DFT results

| compound | space group | case | theory | remark | result |
|---|---|---|---|---|---|
| HfN | Fm-3m | O trapped at a vacancy of N, O next to 6 Hf, including the vacancy's formation, O taken from H2O with release of H2, removed N referred to the pure element | RPBE on rescaled r²SCAN geometries | not checked against measurements | E_sol (no ZPE) 1.42 eV; energy of solution corrected for zero-point vibrations using r2SCAN frequencies 1.19 eV |
| Cl⁻ production by DEA to gas-phase PtCl₄ with PtCl₃ as the neutral fragment | - | - | B2GP-PLYP-D3(BJ)//ωB97X-D3(BJ) | not checked against measurements | thermodynamic threshold (T = 0 K) -1.57 eV |
| reduced-density amorphous InGaZnO₄ (ρ = 4.75 g cm⁻³) | - | Zn atom (bonded to 4 O; 3.84 Å from the defect) at an O vacancy (charge 0; the missing O was bonded to 1 In and 2 Ga; nearest metals In at 1.6 Å, Ga at 1.6 Å, Ga at 2.5 Å, Ga at 3.3 Å and Ga at 3.6 Å) | LAK on r²SCAN geometries | such values missed their lab check; a learned potential made the glass; includes a lasting rearrangement of the glass | ⁶⁷Zn quadrupolar coupling constant C_Q 32.1 MHz |
| one V atom on free-standing pristine monolayer InSe | - | where it lands | r²SCAN+rVV10 | this method missed its lab check | distance of the atom from the monolayer mid-plane 4.16 angstrom |
| single gas-phase pair of neutral Ti and Cr atoms | - | lowest-energy electronic state found | scalar-relativistic r²SCAN | - | ε_HOMO(R = 0.5 Å) -3.29 eV; ε_HOMO(R = 0.6 Å) -3.88 eV; ε_HOMO(R = 0.7 Å) -3.18 eV; ε_HOMO(R = 0.8 Å) -3.56 eV; ε_HOMO(R = 0.9 Å) -5.08 eV; ε_HOMO(R = 1 Å) -3.62 eV |
| non-crystalline In–Ga–Zn oxide with [In]:[Ga]:[Zn] = 1:3:6 | - | Ga atom (bonded to 4 O; 2.68 Å from the defect) at an O vacancy (charge +2; the missing O was bonded to 1 In, 1 Ga and 1 Zn; nearest metals Ga at 2.3 Å, Zn at 2.4 Å, In at 2.5 Å, Ga at 2.7 Å and Zn at 3.2 Å) | HSE06 on r²SCAN geometries | such values missed their lab check; a learned potential made the glass; the sign means little, as η is near 1 | ⁷¹Ga C_Q 13.6 MHz |
| gas-phase dissociative ionization e⁻ + ZrCpCl2 → ZrCpCl⁺ + Cl + 2 e⁻ | - | - | CCSD(T)//ωB97X-D3(BJ) | not checked against measurements | thermodynamic threshold (T = 0 K) 11.54 eV |
| surface step HI* + O* → OH* + I* over Ni/Si-terminated NiSi(111) | - | - | rev-vdW-DF2 | - | breaking I-H bond distance at the TS 1.75 angstrom; H-O bond length in the transition state (forming bond) 1.48 angstrom; absolute value of the transition-state imaginary frequency, frozen slab 112 cm-1; Bader charge on the adsorbate in the transition state (net) -1.55 e; zero-point energy contribution to the forward activation barrier -0.02 eV |
| H-terminated Si(100)-(2×1) (one H per dimer atom) | - | band of the C-C stretch of CH bonded to two C and Hf (2 modes per cell) at the reacting site after the step Si-H* + HfCp(NMe2)3 → Si-Hf(C5H5)(NMe2)2* + HNMe2, supercell cross-section 1.2 nm² | DFT (PBEsol) | the product may have lower forms | intensity-weighted band centre (harmonic) 1375 cm-1 |
| Cl_Se defect in a free-standing InSe monolayer | - | - | dielectric-dependent range-separated hybrid r²SCAN | depends on the cell's size; such values missed their lab check | transition level ε(0/1-) measured from the VBM 2.33 eV; transition level ε(0/1-) measured down from the CBM 0.84 eV; (0/-1) charge transition level relative to the vacuum level -4.61 eV |
| A-type lanthanum(III) oxide | - | complex formed by an O self-interstitial and an interstitial H atom, charge 0, spin 1/2, about Cs symmetry, nucleus: La with 7 O at 2.32 to 2.68 Å, 2.32 Å from the atom with the most spin | hybrid DFT (HSE06) | this charge is never the stable one; the isotropic part lacks core polarization | lanthanum-139 principal hyperfine constant closest to zero 147 MHz; lanthanum-139 principal hyperfine constant A_2 (second largest in magnitude) 147 MHz; principal ¹³⁹La hyperfine coupling of largest magnitude 209 MHz |
| substitutional chlorine pair on neighboring S sites in opposite sublayers of substrate-free monolayer MoS₂ (2H phase) | - | - | rev-vdW-DF2 | - | favoured charge state q for E_F in the middle of the gap 1 e |
| Si in place of one Pd atom 3.9 Å below the Pd(100) surface | - | - | rev-vdW-DF2 | this method missed its lab check on pure metals | ΔE_sub (Si from Si(s), Pd to Pd(s)) -1.99 eV |
| the reaction chd* → cyclo[CH2CHCHCHCHCH]* + H* on Ir(111) precovered with 11.6 F per nm² | - | 1.03 nm² cell, chd: 1,3-cyclohexadiene | harmonic transition-state theory on rev-vdW-DF2 | this method missed its lab check on clean surfaces' barriers; may be too fast, as any rise to the separated fragments isn't counted | log10 of the forward rate constant in s⁻¹ at 200 °C 9.6; log10 of the forward rate constant in s⁻¹ at 300 °C 10.2; log10 of the forward rate constant in s⁻¹ at 400 °C 10.7 |
| bare C54-TiSi2(001) | - | reaction Ru(tmm)(CO)3 → Ru(CO)3* + tmm* (Ru(tmm)(CO)3 = tricarbonyl(trimethylenemethane)ruthenium) at a full inhibitor layer of butanethiol (bound by BuSH → C4H9S* + H*; 5.1 per nm²), less one molecule per cell,, 1.57 nm² cell, gas at 10 Pa | transition-state theory on rev-vdW-DF2//r²SCAN+rVV10 | not checked against measurements; from a constrained structure, not a true saddle; the slab has a lower form; with estimated vibrations | log10 of the surface reaction rate constant relative to the adsorbed state, k in s⁻¹, T = 250 °C -24.7 |
| a-SiO₂ with 4.1 OH/nm² | - | etch step (*O)3Si(OH) + HI(g) → (*O)3SiI + H2O(g) (HI replacing OH), initial Si site coordination: 4 O at 1.59/1.61/1.64/1.65 Å, A_cell = 1.45 nm² | RPBE//r²SCAN+rVV10 | r2SCAN+rVV10 missed its lab check on barriers; a lower path may exist; one patch of a glass that a learned potential made; one site of one small amorphous model; the surface is metastable, as it has a lower form | barrier height measured from the adsorbed state 1.60 eV; transition state energy with respect to the separated reactants 1.55 eV; activation energy of the reverse reaction, measured from the adsorbed products 1.03 eV |